* HfW2O8 in C2/m: HSE06 theoretical band gap 4.74 eV
* CaV<sub>2</sub>O<sub>6</sub> in C2/m: r²SCAN volume 14.2 Å³/atom
* KTe<sub>2</sub>O<sub>6</sub> in R-3m: r²SCAN density 4.69 g/cm³, cohesive energy 3.74 eV/atom
* NiB<sub>12</sub> in R-3m: r²SCAN density 3.37 g/cm³, energy above competing phases 141 meV/atom, cohesive energy 5.97 eV/atom; vs experimental value: NiB12 (phase not stated): density 3.107 g/cm³ (X-ray)
* Zr<sub>3</sub>Rh<sub>2</sub>IrIn<sub>3</sub>(30-32) in P-6: LDA surface energy 1.79 J/m2
* YCo3O6 in Pnma: r²SCAN volume 9.6 Å³/atom
* NiPtS2Br2 in R-3m: r2SCAN+rVV10 density 6.23 g/cm³, energy above competing phases 10 meV/atom, cohesive energy 3.92 eV/atom
* Mg4GeSi in Cmmm, (100) surface: r²SCAN (remark: perhaps lowered by a distortion) surface energy 0.69 J/m2
* Pd2SnS6 in P-3m1: r2SCAN+rVV10 bulk modulus 42 GPa
* Cu<sub>2</sub>Re<sub>3</sub>O<sub>9</sub> in P6/mmm: r²SCAN contrast of the reflectance between polarisations at 633 nm 5 points, mean ε2 of the transitions between bands from 800 to 2500 nm 17.3, mean absorption of a small sphere in water from 700 to 1350 nm 13.7 μm² per μm³, mean absorption of a small sphere in water from 400 to 700 nm 37.0 μm² per μm³
* CsScP2Se6 in P312: r2SCAN+rVV10 energy above competing phases -5 meV/atom
* RbBa<sub>2</sub>SiO<sub>4</sub>F in I4/mcm, gap: G0W0: the Bethe-Salpeter equation (on r2SCAN's bands, from G0W0's gap) theoretical photon energy of the first bright exciton (counted from G0W0's gap) 6.72 eV
* Rb<sub>3</sub>KSr<sub>3</sub>Bi(CO<sub>3</sub>)<sub>4</sub>SF<sub>3</sub> in Pmm2: rev-vdW-DF2 density 3.78 g/cm³, energy above competing phases 30 meV/atom
* Pb2HfTiO6 in R3: r²SCAN bulk modulus 120 GPa
* Ca2YTe3 in P4/nmm: r2SCAN+rVV10 bulk modulus 49 GPa
* GdFeO3 in Pnma: r2SCAN+U (remark: the magnetic order is undecided) net moment 0.00 μB/atom; vs experimental value: saturation moment per atom 0.0098 μB (orthoferrite, in a saturating field, weak ferromagnetic moment of canted antiferromagnet)
* FePt<sub>2</sub>SbO<sub>8</sub> in Immm, temperature: 300: Boltzmann equation in the hybrid HSE06 mean width of the phonons, as a share of their frequency, at 300 K by the Boltzmann equation in HSE06 0.68 %, share of the lattice thermal conductivity that is tunnelling between modes at 300 K by the Boltzmann equation in HSE06 0.61 %
* Ta3V5O20 in P1: r2SCAN+U density 4.75 g/cm³, energy above competing phases 39 meV/atom
* Re<sub>2</sub>RuB in Cmcm: r²SCAN density 16.60 g/cm³, energy above competing phases 48 meV/atom, cohesive energy 6.99 eV/atom, states at Fermi level 0.57 per eV per atom
* Na<sub>2</sub>AuSb in Cmcm, temperature: 300: Boltzmann equation in r2SCAN+rVV10 mean lattice thermal conductivity at 300 K by the Boltzmann equation in r2SCAN 0.93 W/(m K), lattice thermal conductivity in its worst direction at 300 K by the Boltzmann equation in r2SCAN 0.75 W/(m K), ratio of the best direction's lattice thermal conductivity to the worst's at 300 K by the Boltzmann equation in r2SCAN 1.54, mean width of the phonons, as a share of their frequency, at 300 K by the Boltzmann equation in r2SCAN 5.82 %, share of the lattice thermal conductivity that is tunnelling between modes at 300 K by the Boltzmann equation in r2SCAN 13.00 %
* Li<sub>2</sub>Si(CN<sub>2</sub>)<sub>3</sub> in R-3c: r2SCANh static permittivity 9.9
* Mg<sub>4</sub>VO<sub>5</sub> in I4/m, temperature: 300: r2SCAN+U (remark: without scattering by spins) lattice thermal conductivity in its best direction at 300 K by the Boltzmann equation in r2SCAN+U 33.86 W/(m K), mean lattice thermal conductivity with one isotope of each element at 300 K by the Boltzmann equation in r2SCAN+U 35.00 W/(m K), lattice thermal conductivity along a at 300 K by the Boltzmann equation in r2SCAN+U 32.99 W/(m K), lattice thermal conductivity along b at 300 K by the Boltzmann equation in r2SCAN+U 32.99 W/(m K), lattice thermal conductivity along c at 300 K by the Boltzmann equation in r2SCAN+U 33.86 W/(m K)
* V<sub>2</sub>Co<sub>3</sub>Sn<sub>2</sub> in I4/mmm: r²SCAN (remark: the magnetic order is undecided) net moment 0.01 μB/atom
* Ca<sub>2</sub>Ni<sub>9</sub>Al<sub>8</sub> in R-3m: r²SCAN volume 13.7 Å³/atom